Computed values

| Formula | Space group | Theory | Result |
|---|---|---|---|
| BaAgPuTe$_{3}$ | Cmcm, no. 63 | r2SCAN+rVV10 | on-site magnetic moment m_Pu 4.97 μ_B |
| HfNi$_{4}$Au | F$\bar{4}$3m, no. 216 | r²SCAN | average Bader charge of Hf 1.82 e; average Bader charge of Ni -0.27 e; average Bader charge of Au -0.74 e |